Calculated properties

Nb7Ni3O20 (P-1, no. 2) / DFT-r2SCAN / incompressibility: 172 GPa
Ga3Sc2Ho3O12 garnet / DFT-r2SCAN / volume: 12.0 Å³/atom